r2SCAN run on amorphous InGaZnO4 of low density (4.75 g/cm³), O atom (bonded to 2 In and 1 Ga; to 3 In and 1 Ga without the defect; 2.39 Å from the defect) at interstitial H (charge -1; as a hydroxyl; nearest metals In at 2.5 Å, Zn at 2.7 Å, Zn at 2.7 Å, In at 3.6 Å and Ga at 3.6 Å) (remark: not checked against measurements; a learned potential made the glass; metals trap two of the electrons, and in HSE06 such forms are almost never as stable as charge +1; without the cell's charged background, about 0.2 eV higher per unit of positive charge; with the core hole its sign may differ) finished: O 1s binding energy shift without final-state effects, relative to the O average in the defect-free film = -0.76 eV, initial-state O 1s core-level shift (CLS) from the same atom's binding energy in the pristine structure = -0.42 eV
HISS run on m-hafnia, W replacing Hf paired with an O vacancy defect, oxygen site having 4 hafnium neighbours, mean distance 2.20 Å, excess of spin-up over spin-down worth 1 μB at charge +1 and 2 μB at charge 0 (remark: this method missed its lab check) finished: ε(+1/0) − E_v = 4.24 eV, E_c − ε(+1/0) = 2.33 eV
r2SCAN+rVV10 run on 6-cation-layer free-standing (10-10) slab of hexagonal wurtzite ZnO (P63mc), 2 × 1 lateral cell, no adsorbates, 2 N-for-O substitutions and 1 O vacancy per 34 Å² of cell area, dopants in the outermost cation plane (remark: this method missed its lab check; unsure, as the film's gap is nearly or fully closed in r2SCAN+rVV10 with the dopants in the middle) finished: seg. energy w.r.t. film centre (negative = favourable) = -0.833 eV per N
r2SCAN+rVV10 run on Ca-doped polar orthorhombic Hf0.5Zr0.5O2 (Pca2₁) with Ca on 6.25% of cation sites and charge-compensating vacancies on 3.12% of O sites, (111) epitaxial film, biaxial strain of -2%, alloy modelled by one Hf15Zr15Ca2O62 SQS, spatially uniform switching by oxygen transit through the metal planes, via Pbcm finished: volume per cation site (TS) = 32.73 Å3, calculated band gap (at the transition state) = 3.94 eV
rev-vdW-DF2//r2SCAN+rVV10 run on Ge(111) with one H bonded to every outermost Ge atom, etch step (*Ge)SiF3 + F(g) → *Ge• + SiF4(g) (F• breaking the last Si-Ge back bond, from the Si side), surface area of 1.25 nm² per cell (remark: not checked against measurements; its electronic state is in doubt) finished: energy change of reaction, separated reactants to products after desorption = -4.42 eV, ΔE_rxn (separated reactants → adsorbed products, before desorption) = -4.57 eV, product desorption energy = 0.15 eV
PBEsol run on rock-salt MgO with 2 Al on Mg sites and 1 Mg vacancy in a 16-formula-unit supercell, most stable configuration found, fully relaxed (zero stress), space group I4/mmm, a ≤ b ≤ c in pseudocubic setting, single domain, clamped, 0 K (remark: the same calculation in r2SCAN+rVV10 missed its lab check; r2SCAN+rVV10 misses the rise in permittivity seen in real (Be,Mg)O films) finished: orientationally averaged static dielectric constant = 15.4, ε_s along a = 25.6, static dielectric tensor component ε_bb = 10.3, zero-frequency relative permittivity for E ∥ c = 10.3
ωB97M-V/C-PCM//B3LYP-D4 run on reaction in water of the HF2⁻ anion with the silicon nitride model compound SiF3-NHSiF3 to break the Si–N bond, associative pathway, 3 additional explicit waters, etchant concentration 1 mol/L (remark: this method missed its lab check) finished: fourth transition-state free energy with respect to infinitely separated reactants (2 hydrogen transfers, 25 °C) = -7.0 kJ/mol, TS5 Gibbs free energy w.r.t. reactants at infinite separation (H transfer, 25 °C) = -42.9 kJ/mol, Gibbs free energy at 25 °C of adduct intermediate Int5 referenced to the infinitely separated reactants = -50.9 kJ/mol, free-energy change at 25 °C on going from the separated reactants to the sixth transition state (cleavage of the Si-N bond) = -40.6 kJ/mol, product-complex free energy at 25 °C, referenced to the free reactants = -92.1 kJ/mol
PBEsol ΔSCF on r2SCAN+rVV10 geometries run on low-cristobalite SiO2 (101) facet terminated by single silanols at 4.9/nm², Hf atom (in C7H17HfN2O2; bonded to 2 N and 2 O, and to 2 O of the surface) of the adsorbed product of the step O-Hf(NEtMe)3* + HCOOH → O-Hf(NEtMe)2(O2CH)* + HNEtMe (earlier: Hf(NEtMe)4 binds at O-H and loses NEtMe as HNEtMe), θ = 0.61 nm⁻² (remark: its lab check passed, but had no case like this; its calibration, in a metal, may not carry over; the product may have lower forms; less sure for a transition metal in a compound) finished: E_B(Hf 4f7/2) (adsorbate-free surface E_vac = 0, calibrated to one experimental line) = 21.51 eV
r2SCAN run on amorphous In-Ga-Zn oxide (In:Ga:Zn = 3:2:1), O atom (bonded to 3 In and 1 Ga; 3.71 Å from the defect) at an O vacancy holding one H (charge -1; as H on metal; the missing O was bonded to 1 In, 2 Ga and 1 Zn; nearest metals Ga at 1.8 Å, In at 1.9 Å, Ga at 2.3 Å, Zn at 2.3 Å and Ga at 3.5 Å) (remark: such values missed their lab check; a learned potential made the glass; metals trap two of the electrons, and in HSE06 such forms are almost never as stable as charge +1; the sign means little, as η is near 1) finished: C_Q (e²qQ/h) of ¹⁷O = 1.47 MHz, asymmetry parameter η of the electric field gradient tensor = 1
rev-vdW-DF2 run on vertically stacked bilayer of HfSSe over SnS2 (HfSSe ordered Se-Hf-S from below) at the midway point between AbC AbC and AbC BcA stacking, stacking order: bottom → top, anions: uppercase, in-plane lattices: strained to match (remark: not checked against measurements) finished: Δφ (electrostatic potential in vacuum, above minus below) = 70.5 mV
r2SCAN run on O-site N near the a-SiO2/a-InGaZnO4 interface, distance from interface 2 into the amorphous InGaZnO4: 6.3 Å (remark: one site in one model; a metastable level in HSE06; the glass itself may hold the carrier; includes a wider rearrangement of the stack; an unsure charge correction; its depth differs with its charge; the same calculation in HSE06 missed its lab check) finished: thermodynamic transition level ε(+5/+4) relative to the valence band maximum of amorphous InGaZnO4 = 0.79 eV, thermodynamic transition level ε(+4/+3) relative to the valence band maximum of amorphous InGaZnO4 = 0.81 eV
HSE06 run on an O vacancy near the interface of amorphous SiO2 on β-Ga2O3(-201), 1.3 Å into the amorphous SiO2 from interface 2, at a site bonded to 2 Si (remark: one site in one model; this method missed its lab check) finished: defect transition energy (+2/0) measured upward from the top of the β-Ga2O3 valence band = 3.31 eV, transition level below conduction band of β-Ga2O3 (+2/0) = 0.89 eV, thermodynamic transition level ε(+2/0) relative to the valence band maximum of amorphous SiO2 = 3.70 eV, separation between the amorphous SiO2 conduction-band edge and the +2/0 trap level, E_C − E_t = 3.77 eV
binary-encounter-Bethe (BEB) theory on Hartree-Fock orbitals with an ωB97M-V threshold run on gaseous ZnEtCl, name: chloro(ethyl)zinc (remark: this method missed its lab check) finished: maximum total electron-impact ionization cross section = 11.3 Å²
detailed balance with unit sticking on RPBE//rev-vdW-DF2 run on ZrI4 on Al-terminated D0₂₃-ZrAl3(110) (remark: the same calculation in rev-vdW-DF2 missed its lab check on binding energies) finished: log10 of the desorption rate constant in s⁻¹ at 200 °C = 5.2, log10 of the desorption rate constant in s⁻¹ at 300 °C = 7.3, log10 of the desorption rate constant in s⁻¹ at 400 °C = 8.8
ωB97M-V/SMD//B3LYP-D4 run on Al–O bond cleavage by HCl in the aluminum silicate cluster model Al(OH)2(H2O)-OSi(OH)3 in aqueous solution, pathway with the new ligand coordinating to the metal first, 3 additional explicit waters, preformed etchant complex at 1 mol/L (remark: this method missed its lab check; includes the metal's uptake of water; the metal may hold too few waters; forms with a further bridge, which can be much lower, were left out) finished: complexation free energy at 25 °C (reactant complex minus separated reactants) = -48.0 kJ/mol
HSE06 run on C vacancy with added H near the interface of nitrided SiO2 on the polar faces of 4H-SiC, 3.8 Å from interface 1 into the 4H-SiC, Si-face (0001) 4H-SiC in contact with nitrided SiO2 (remark: one site in one model; this method missed its lab check) finished: a_iso (29Si, atom with the most spin, q = 0) = -393.9 MHz